First-principles data

formula, space group, case, theory, result
SrPbTi2O6, Fm-3m, "+1.5% uniaxial strain along [111], other dimensions held", PET-OMAD-S (machine-learned potential), energy relative to the unstrained structure 2.599 meV/atom; stress along the uniaxial loading direction (positive for tension) 4.554 GPa
SnSi5Ge6, C2, "+2% biaxial strain in the (010) plane, other dimensions held", GGA-PBE, energy relative to the unstrained structure 8.885 meV/atom; half-trace of the in-plane stress tensor (compression negative) 2.927 GPa